Calculated properties

formula  symmetry  functional  result
AuCu4Ge  Imma  r2SCAN  mean Bader charge (Cu) 0.13 e; mean Bader charge (Au) -0.49 e; mean Bader charge (Ge) -0.02 e
C10H13NaO9  P-1  r²SCAN+rVV10  elastic constant (C24) -0.5 GPa; elastic constant (C25) -1.5 GPa; elastic constant (C26) -8.5 GPa; elastic constant (C34) 3.1 GPa; elastic constant (C35) 4.7 GPa; elastic constant (C36) -4.1 GPa